Simulation summary

According to DFT-HSE06, interstitial hydrogen in amorphous indium zinc oxide (In:Zn = 1:1) (model 4 (162 atoms/cell), Fermi level at EC, reservoir ½H2) (remark: a learned potential made the glass; not checked against measurements) has a formation energy at the most stable site (charge -1, counting only the hydride at -1) of 0.87 eV.
According to r²SCAN+rVV10, the etch step (*Si)2(*SiH)SiH + HCl(g) → (*Si)2SiHCl + *SiH2 (HCl breaking the Si-Si dimer bond; biaxially strained by -2%) on Si(100)(2×1) with two H atoms per dimer (one on each Si) (1.14 nm² supercell) (remark: its k-points omit Γ, so the gap may be too wide) has a calculated gap of the thin slab with its surface states (before the step) of 1.65 eV, a calculated gap of the thin slab with its surface states (at the transition state) of 1.57 eV and a calculated gap of the thin slab with its surface states (with the products adsorbed) of 1.65 eV.
According to DFT-r2SCAN, polar orthorhombic ZrO2 (space group Pca2_1) with 6.25% of the cations replaced by Y and 6.25% by Ta (one Zr28Y2Ta2O64 quasi-random supercell as a single-domain (001) film, equibiaxial strain of -2%, Voigt axes set with 1 on the long axis and 3 on the polarization vector counted from the fluorite structure) (remark: not checked against measurements) has an elastic constant C44 of 88 GPa, an elastic constant C55 of 94 GPa and an elastic constant C66 of 139 GPa.
According to DFT-r2SCAN, ferroelectric ZrO2 (space group Pca2_1) with yttrium on 12.5% of the cation sites filling contiguous a-normal cation layers in succession and compensated by vacancies on 3.12% of the oxygen sites (zero stress, Zr28Y4O62 supercell, homogeneous polarization switching via the tetragonal phase) (remark: the same calculation in r2SCAN+rVV10 missed its lab check; the polar phase is strongly distorted; includes an atom's hop to another site; real films switch at far lower fields) has an intrinsic coercive field from the path's steepest slope (forward) of 9.8 MV/cm and an intrinsic coercive field from the path's steepest slope (backward) of 7.8 MV/cm.
According to DFT-r2SCAN, Si at the Cu position in Al2Cu in I4/mcm has a relaxation volume (192-site supercell) of 4.5 Å³, a distance from the defect atom to the nearest Cu atom of 2.35 Å and a Bader charge of the Si defect atom of -2.13 e.
At the PBEsol + Boltzmann transport with a constant mean free path level, RhLaSi3 in I4mm (structure optimized with r2SCAN) (remark: the same calculation in r2SCAN missed its lab check) shows an ordinary weak-field Hall coefficient at 295 K (negative if electron-like) (field along a) of 0.349 ×10⁻¹⁰ m³/C, an ordinary weak-field Hall coefficient at 295 K (negative if electron-like) (field along c) of 3.13 ×10⁻¹⁰ m³/C and an ordinary weak-field Hall coefficient at 295 K (negative if electron-like) (averaged over directions) of 1.28 ×10⁻¹⁰ m³/C.
According to DFT-PBEsol, chlorine impurity at the CSL Σ5 (210)[001] symmetric tilt boundary in fcc rhodium (one segregated atom for every 0.81 nm² of boundary) (remark: only its sign in r2SCAN was checked against measurements) has a Rice-Wang change in the work of separation per solute atom (negative if embrittling) (solute at its most stable site on either fracture surface) of -3.70 eV.
According to r²SCAN molecular dynamics, a recoiling O atom in Al2O3 (corundum structure, bonded to 4 Al, 190-atom cell at 0 K, kicked about 3° off [-1010], 48° from pointing at a bonded neighbour, on a line that passes 0.1 Å from the O atom 2.5 Å ahead, one trajectory after a recoil of 22.6 eV) has a potential energy over the perfect crystal's (at 313.73 fs) of 13.62 eV.